DFT results

Calculations on the etch step (*N)2(*NH)Si(OH) + H2O(g) + NH3(g) → (*N)2Si(OH)2···*NH2 + NH3(g) (H2O adding across the Si-N back bond (to *NH), with NH3 as the proton's relay) on (0001) surface of β-Si3N4 terminated by NH2 (6.0 nm⁻²) and NH (6.0 nm⁻²) (cell area 1.50 nm²) with RPBE//r2SCAN+rVV10 (remark: not checked against measurements) yield a co-adsorption energy of both molecules before reaction (negative if bound) of -0.36 eV, a reaction energy (from the separated reactants to the separated products) of 1.80 eV, a reaction energy (from the separated reactants to the separated products, at the best site found) of 1.73 eV and a reaction energy (from the separated reactants to the adsorbed products, before desorption) of 1.77 eV.